Formula; Symmetry; System; Method; Result
La2CuAl7 intermetallic; #99; -; DFT (r2SCAN); "phonon resistivity ρ_ph perpendicular to c at T = 300 K 30.94 micro-ohm cm; phonon-limited resistivity along the c axis at 300 K 45.24 micro-ohm cm; λ 0.247; conduction-electron mean free path at 300 K 10.43 nm"
barium indium oxide (Ba3In2O6); #139; biaxial ε_∥ = -1%, (110) plane; DFT-PBEsol; "E(ε) − E(0) 2.098 meV per atom; mean in-plane stress σ_∥ (positive = tensile) -1.998 GPa"